With transition-state theory on optB88-vdW//r²SCAN+rVV10, we obtain for the reaction [C2H5S]* + Ru(tmm)(CO)3 → [C2H5S]Ru(tmm)(CO)2* + CO (Ru(tmm)(CO)3 = tricarbonyl(trimethylenemethane)ruthenium) at a full inhibitor layer of ethanethiol (bound by EtSH → C2H5S* + ½ H2; 5.0 per nm²) on clean TiN (100) facet (surface cell area 1.78 nm², p = 10 Pa) (remark: not checked against measurements; an unconfirmed saddle; other bonds change too; with estimated vibrations) a log10 of the reverse rate constant in s⁻¹ at 250 °C of 6.7 and a log10 of the reaction probability per surface collision at 250 °C of -21.2. With harmonic transition-state theory on r²SCAN+rVV10//rev-vdW-DF2, we obtain for the elementary step Si2H6* + Br* → SiH3SiH2* + HBr* on C49-phase TiSi2(021) with Si termination (axis order a < c < b) (remark: the same calculation in rev-vdW-DF2 missed its lab check on barriers; probably too high; only an estimate, as no saddle converged) a log10 k_fwd (s⁻¹ per site, unit coverages) at 200 °C of 6.8, a log10 k_fwd (s⁻¹ per site, unit coverages) at 300 °C of 7.8, a log10 k_fwd (s⁻¹ per site, unit coverages) at 400 °C of 8.5 and a base-10 logarithm of the per-site reverse rate constant in s⁻¹ at 300 °C and unit coverages of 13.1. Calculations on cation-codoped polar orthorhombic Hf0.5Zr0.5O2 containing Sc (12.5% of cation sites) and Ta (12.5% of cation sites) (zero stress, one Hf12Zr12Sc4Ta4O64 special quasirandom structure (SQS)) with DFT-LDA (remark: not checked against measurements) yield a bulk modulus (Voigt–Reuss–Hill average) of 224 GPa and a shear modulus (Voigt–Reuss–Hill average) of 113 GPa. Calculations on the band of the torsion of OH bonded to Si (one mode per cell) at the reacting site after the step O-H* + O-Hf(C5H5)(NMe2)2* → (O)2Hf(C5H5)(NMe2)* + HNMe2 (earlier: HfCp(NMe2)3 binds at O-H and loses NMe2 as HNMe2) on amorphous SiO2 with 4.1 OH per nm² (1.5 nm² cell) with rev-vdW-DF2 (remark: such values missed their lab check in r2SCAN+rVV10; one small patch, and a learned potential made the glass; the product may have lower forms) yield a harmonic vibrational wavenumber ν̃ of 795 cm⁻¹. Calculations on F atom transfer from adsorbed SiFCH3 to the Si-terminated (112) surface of tetragonal WSi2, leaving SiCH3* with r²SCAN+rVV10//rev-vdW-DF2 (remark: the same calculation in rev-vdW-DF2 missed its lab check; the surface itself rearranges) yield an energy barrier for the surface reaction from the adsorbed initial state of 0.80 eV. With HSE, we obtain for interstitial chlorine in low-density amorphous InGaZnO4 (4.75 g/cm³) (E_F at the CBM, referenced to ½Cl2) (remark: a learned potential made the glass; not checked against measurements) a formation energy spread (1σ) over sites at charge -1 of 0.41 eV. With ωB97M-V//ωB97X-D3(BJ), we obtain for the gas-phase oxidative addition Ru(dmbd)(CO)2 + CH4 → RuH(dmbd)(CH3)(CO)2 (dmbd: 2,3-dimethylbutadiene) (remark: this method missed its lab check on activation energies) an enthalpy change at 298 K from the separated reactants to the singlet activated complex of step 2 of 2 of 52.0 kJ mol⁻¹. With harmonic transition-state theory on r²SCAN+rVV10//rev-vdW-DF2, we obtain for CCH2CHC* → CCHCHC* + H* on Ru(0001) (remark: the same calculation in rev-vdW-DF2 missed its lab check on barriers) a base-10 logarithm of the forward reaction rate constant in s⁻¹ at 200 °C of 10.6, a base-10 logarithm of the forward reaction rate constant in s⁻¹ at 300 °C of 11.0, a base-10 logarithm of the forward reaction rate constant in s⁻¹ at 400 °C of 11.3 and a base-10 logarithm of the per-site reverse rate constant in s⁻¹ at 300 °C and unit coverages of 5.8. With dielectric-dependent range-separated hybrid r²SCAN, we obtain for isolated Ti adatom on an unsupported GaS monolayer a stable charge state at midgap Fermi level of 1 e, a highest accessible stable charge state q of 2 e and a lowest accessible stable charge state q of -2 e. Calculations on inward diffusion of H at the Pd(111) surface (1.7 H atoms/nm², from its most stable site up to 2.15 Å deep to that 2.15 to 4.3 Å deep) with r²SCAN+rVV10 on rescaled rev-vdW-DF2 geometries yield an energy barrier for the entire pathway, neglecting zero-point vibrational energy of 0.33 eV. Calculations on the insertion reaction CuI + SiH2 → Cu(SiH2I) in the gas phase with ωB97M-V//ωB97X-D3(BJ) (remark: this method missed its lab check on transition metals' reaction enthalpies) yield a reaction enthalpy ΔH_r (298 K) of -199.1 kJ mol⁻¹, a Gibbs free energy of the products relative to the reactants at 100 °C and 1 bar of -147.7 kJ mol⁻¹, a Gibbs free energy of the products relative to the reactants at 200 °C and 1 bar of -133.6 kJ mol⁻¹, a Gibbs free energy of the products relative to the reactants at 300 °C and 1 bar of -119.5 kJ mol⁻¹ and a Gibbs free energy of the products relative to the reactants at 400 °C and 1 bar of -105.6 kJ mol⁻¹. With rev-vdW-DF2//r²SCAN+rVV10, we obtain for the reaction [C6H5O]* + MoO2Cl2 → Cl* + [C6H5O]MoO2Cl at a full inhibitor layer of phenol (bound by phenol + OH* → C6H5O* + H2O; 3.6 per nm²) on a-Al2O3 (7.2 OH/nm²) (1.11 nm² periodic slab model) (remark: not checked against measurements; from a constrained structure, not a true saddle; one patch of a glass that a learned potential made; the products lie above the transition state; the slab has a lower form) a ΔE‡ relative to the separated reactants of 0.29 eV. With LAK ΔSCF on r²SCAN geometries, we obtain for an O atom (of a hydroxyl; neighbours Zn at 2.09 Å (which has 4 O), Zn at 2.10 Å (4 O), In at 2.21 Å (5 O); H at 0.983 Å; 0.98 Å from the defect) at an O vacancy holding two H (charge +2; as one H on metal and a hydroxyl; the missing O was bonded to 3 In and 1 Ga; nearest metals Ga at 1.8 Å, In at 2.3 Å, In at 2.3 Å, In at 2.3 Å and In at 3.5 Å) in amorphous indium gallium zinc oxide with an atomic ratio of In:Ga:Zn = 5:1:3 (remark: a learned potential made the glass; without the cell's charged background, about 0.2 eV higher per unit of positive charge) an O 1s XPS binding energy shift vs. the mean over O atoms in the defect-free film of 1.75 eV. With optB88-vdW on rev-vdW-DF2 geometries, we obtain for an ordered monolayer of the alkyne C8H6 (R-C≡CH → RCC* + ½ H2, R = phenyl) on pristine (111) facet of Cu (molecular coverage 4.55 nm⁻², 2 per periodic cell) (remark: this kind of calculation missed its lab check; such changes were mostly too negative; noisy by about 0.05 eV) a work-function modification Δϕ due to the coating of -1.72 eV. With r²SCAN+rVV10, we obtain for the band of the Ge-H stretch of GeH bonded to Ge and two Si (one mode per cell) at the reacting site after the step AsH3(g) → AsH2* + H* (at the two atoms of one dimer (bare Ge and bare Ge)) on (001) face of silicon (2×1 structure, rest of the surface covered with H) (slab model with a cell area of 2.4 nm²) (remark: the product may have lower forms) a mean length of the bonds involved in the stretch of 1.540 Å and a k_∥ (Cartesian, interatomic, along the bond) of 15.0 eV/Å². With rev-vdW-DF2//r²SCAN+rVV10, we obtain for the reaction [C4H9S]* + Hf(OtBu)4 → OtBu* + [C4H9S]Hf(OtBu)3 (Hf(OtBu)4 = tetrakis(tert-butoxo)hafnium) at a full inhibitor layer of butanethiol (bound by BuSH + OH* → C4H9S* + H2O; 3.3 per nm²) on a-HfO2 (6.7 OH/nm²) (1.19 nm² periodic slab model) (remark: not checked against measurements; one patch of a glass that a learned potential made) an energy of the adsorbed products relative to the separated reactants of -0.34 eV.